Simulation summary

LiGa(110)/Mg3P2(110) by r²SCAN+rVV10 with HSE06 band edges (remark: this method failed a lab check: a barrier's change between two metals on one substrate) → n-type SBH -0.09 eV, p-type SBH 2.32 eV
Pn-3m SiC2N4(110) on Pn-3m Ag2O(110) by r²SCAN+rVV10 with HSE06 band edges → hole barrier from SiC2N4 into Ag2O -0.77 eV, electron barrier from Ag2O into SiC2N4 3.76 eV
Na2O(111)/Rh(001) interface by r²SCAN+rVV10 → interface spacing 2.75 Å
tetragonal HfO2(101) deposited on WS2(0001) by r²SCAN+rVV10 → separation work 0.35 J m-2, shortest interatomic distance across the interface 2.92 Å, interface dipole potential step ΔV 0.08 eV
Na(110) deposited on YSi(010) by r²SCAN+rVV10 → separation work 0.71 J m-2, shortest interatomic distance across the interface 3.30 Å, work function of Na minus that of YSi 0.43 eV
P42/nmc HfO2(001), distorted by relaxation, on Im-3m Ta(100) by r²SCAN+rVV10 (remark: this method missed its lab check) → bulk static dielectric constant of the film material along the film normal 16.9, bulk-crystal electronic permittivity of the film material in the film's out-of-plane direction 4.48
InGaP2(001) contacted by YIn by r²SCAN with HSE06 band edges (remark: this method failed its lab check) → n-type SBH 0.48 eV, p-type SBH 1.26 eV
WS2(0001) grown on GeSb2Te4(0001) by r²SCAN+rVV10 with HSE06 band edges → hole barrier from WS2 into GeSb2Te4 -0.84 eV
a-SiO2/AgGa interface by r²SCAN with HSE06 band edges (remark: a learned potential made the glass; doubtful) → p-type SBH 5.131 eV
GaN(000-1) contacted by PtGa2 by r2SCAN → specific interface energy γi 1.48 J m-2
a-GeO2/1L MoSe2 by dielectric-dependent PBE0 (remark: a learned potential made the glass; this method failed its lab check) → calculated band gap of the dielectric 6.645 eV
Ag3Sn(001) deposited on BaSb2O6(11-20) by r²SCAN+rVV10 (remark: this method failed a lab check: work of separation) → separation work 1.07 J m-2